Simulation summary

At the HISS level, a silicon vacancy near the interface between SiO₂ and Si₀.₇₅Ge₀.₂₅(110) strained to the Si lattice (d_int = 0.8 Å in Si₀.₇₅Ge₀.₂₅ (interface #2), 1NN shell: 1 O, 3 Si) (remark: one site in one model; shallow levels aren't counted; includes a wider rearrangement of the stack) shows a most stable defect charge state with the Fermi energy at the valence-band maximum of Si₀.₇₅Ge₀.₂₅ of 0.00 e and a most stable defect charge when the Fermi energy is at the bottom of the Si₀.₇₅Ge₀.₂₅ conduction band of -1 e.